Computed values

According to r2SCAN+rVV10, HfNb$_2$O$_7$ (Ima2, #46) has a ΔH$_f$ of -3.17 eV atom⁻¹.

According to DFT (r2SCAN), Ba$_2$Mn$_2$Co$_4$Ni$_4$Be$_3$Si$_3$As$_4$ (I4/mmm, #139) has a ΔH$_f$ of -0.64 eV atom⁻¹.

At the DFT (r2SCAN) level, Ba$_2$Cu$_6$Ga$_{11}$ (R$\bar{3}$m, #166) shows a ΔH$_f$ of -0.16 eV atom⁻¹.

According to DFT (r2SCAN), Ti2CuSn (I4/mmm) has a ΔH$_f$ of -0.30 eV atom⁻¹.

According to DFT (r2SCAN), Ga2AlB3 (P-1) has a ΔH$_f$ of 0.05 eV atom⁻¹.

At the r2SCAN+rVV10 level, Bi$_2$SnSe$_4$ (R$\bar{3}$m, #166) shows a ΔH$_f$ of -0.44 eV atom⁻¹.

At the DFT (r2SCAN) level, MnSi$_2$B$_{12}$ (Pnma, #62) shows a ΔH$_f$ of -0.09 eV atom⁻¹.

At the r2SCAN+rVV10 level, Y$_4$Zr$_4$O$_5$N$_4$I$_6$ (I$\bar{4}$m2, #119) shows a ΔH$_f$ of -2.47 eV atom⁻¹.

At the r2SCAN+rVV10 level, Co$_2$RhSb$_3$ (P$\bar{6}$m2, #187) shows a ΔH$_f$ of -0.20 eV atom⁻¹.

According to DFT (r2SCAN), Hf3O4 (I-4m2) has a ΔH$_f$ of -2.82 eV atom⁻¹.

According to r2SCAN+U, Ga$_3$TiO$_6$ (C2, #5) has a ΔH$_f$ of -2.38 eV atom⁻¹.

At the r2SCAN+rVV10 level, Zr$_2$CO$_6$ (P$\bar{1}$, #2) shows a ΔH$_f$ of -2.95 eV atom⁻¹.

Experiment gives MnF3 (C2/c) a formation enthalpy of -1071 kJ/mol (298.15 K). At the HSE06+D3 level, MnF$_3$ (manganese(III) fluoride) (C2/c, #15) shows a ΔH$_f$ of -2.75 eV atom⁻¹.

According to r2SCANh, CdMn3S4 (P3m1) has a ΔH$_f$ of -1.14 eV atom⁻¹.

At the r2SCAN+U level, Sr$_3$Co$_2$O$_6$ (R$\bar{3}$c, #167) shows a ΔH$_f$ of -2.29 eV atom⁻¹.

At the r2SCAN+rVV10 level, Bi$_2$PdHfO$_6$ (P2$_1$/c, #14) shows a ΔH$_f$ of -1.94 eV atom⁻¹.

According to r2SCAN+rVV10, CmPS$_3$ (P2$_1$/c, #14) has a ΔH$_f$ of -1.24 eV atom⁻¹.

At the hybrid DFT (HSE06) level, BaFe$_2$O$_3$ (I4$_1$/amd, #141) shows a ΔH$_f$ of -1.88 eV atom⁻¹.

At the DFT (r2SCAN) level, Cr$_6$Pt (I4/mmm, #139) shows a ΔH$_f$ of -0.04 eV atom⁻¹.

Measurements on BaS (Fm-3m) find a formation enthalpy of -460 kJ/mol (298 K). According to r2SCAN+rVV10, rock salt barium sulfide (Fm$\bar{3}$m, #225) has a ΔH$_f$ of -2.45 eV atom⁻¹.

According to DFT (r2SCAN), Cr$_5$B (I4/mmm, #139) has a ΔH$_f$ of 0.14 eV atom⁻¹.

At the DFT (r2SCAN) level, HfZr$_3$C$_2$ (P6$_3$/mmc, #194) shows a ΔH$_f$ of -0.71 eV atom⁻¹.

At the DFT (r2SCAN) level, Ti$_3$CrC (C2/m, #12) shows a ΔH$_f$ of -0.32 eV atom⁻¹.

According to DFT (r2SCAN), Rb2TlBi2F10 (Pmmm) has a ΔH$_f$ of -2.59 eV atom⁻¹.

According to r2SCAN+rVV10, Sc2GeSe4 (Fd-3m) has a ΔH$_f$ of -1.39 eV atom⁻¹.

According to r2SCAN+rVV10, BiCu$_2$O$_3$ (I4/mmm, #139) has a ΔH$_f$ of -0.88 eV atom⁻¹.

At the DFT (r2SCAN) level, Ca$_4$C$_3$ (I$\bar{4}$m2, #119) shows a ΔH$_f$ of 0.07 eV atom⁻¹.

According to DFT (r2SCAN), Tl4O(CO3) (P21) has a ΔH$_f$ of -0.99 eV atom⁻¹.

At the r2SCAN+rVV10 level, MoP4 (C2/c) (no spin) shows a ΔH$_f$ of -0.41 eV atom⁻¹.

At the DFT (r2SCAN) level, TbZrVO$_6$ (P$\bar{1}$, #2) shows a ΔH$_f$ of -3.42 eV atom⁻¹.

As measured, Sb2O3 (Fd-3m) has a formation enthalpy of -1400 kJ/mol for Sb4O6 (senarmontite, 298 K). According to DFT (r2SCAN), Sb$_2$O$_3$ (antimony trioxide) (Fd$\bar{3}$m, #227) has a ΔH$_f$ of -1.41 eV atom⁻¹.

Measurements on MgTe (wurtzite (B4), P63mc) find a formation enthalpy of -208 kJ/mol (298 K). At the HSE06+D3 level, zinc blende magnesium telluride shows a ΔH$_f$ of -0.97 eV atom⁻¹.